DFT results

bare W(110), surface W atom (bonded to 10 W, and to N of the adsorbate; 0.1 Å above the adsorbate-free surface's top heavy atom) beside intact adsorbed HNMe2, coverage 0.88 per nm² | r²SCAN ΔSCF on r²SCAN+rVV10 geometries (remark: its lab check passed, but had no case like this) | E_B(W 4f7/2) (E_F = 0, calibrated to one experimental line) 31.33 eV | ΔBE(W 4f7/2) vs. the substrate peak -0.06 eV | initial-state component of the W 4f7/2 binding energy shift with respect to the substrate line 0.11 eV | final-state relaxation term in BE(W 4f7/2) − BE(substrate W 4f7/2) -0.17 eV